Simulation summary

Calculations on aqueous [Cd(C3H3O4)(H2O)5]⁺ (octahedral, singlet, ligand bound by 1 carboxyl O, protonated at carboxyl O; ligand, in any protonation state: malonate) with B3LYP-D4/C-PCM with no outer waters yield a length of the O–H bond to the most positive H atom of 0.972 Å, a zero-point vibrational energy of 487.5 kJ mol⁻¹ and a coordination number of Cd of 6.